Simulation summary

Q: What does r²SCAN give for Sn$_2$Cr$_3$S$_8$ in C2/m, No. 12 (on the lattice of Sn2Cr3Se8)?
A: The total magnetic moment per atom is 0.62 μB/atom.

Q: What does GGA-PBEsol give for Mo$_3$Ru$_4$Zn in R$\bar{3}$m, No. 166?
A: The lowest zone-center optical phonon frequency (negative if imaginary) is 51.20 1/cm.

Q: What does r²SCAN give for Ag$_4$CdHgBr$_8$ in Amm2, No. 38?
A: The volume per atom is 32.1 Å³ per atom.

Task: estimate the SevenNet-l3i5 (machine-learned potential) result for SnSb$_3$ in R$\bar{3}$m, No. 166 (-2% uniaxial strain along [11-20]).
Answer: volume per atom 31.5 Å³ per atom

Q: What does GGA-PBEsol give for TlRuCrO$_6$ in P$\bar{3}$1m, No. 162 (remark: doubtful)?
A: The volume per atom is 11.7 Å³ per atom.

Task: estimate the GGA-PBEsol result for YbNiIn2 in Cmcm (-2% uniaxial strain along [010]).
Answer: calculated E$_{gap}$ 0.00 eV

Q: What does HSE give for InGaP$_2$ in P3m1, No. 156?
A: The a-axis lattice constant is 3.998 Å, the cell parameter along the c axis is 19.83 Å, the density ρ is 4.473 g cm⁻³, the mean nearest-neighbour distance is 2.430 Å, the shortest center-to-vertex distance in the Ga coordination polyhedron is 2.367 Å and the largest Ga–ligand distance in the first coordination shell is 2.426 Å.

Task: estimate the GGA-PBEsol result for Cu$_5$O$_8$ in F$\bar{4}$3m, No. 216.
Answer: formation energy from the elements -0.31 eV per atom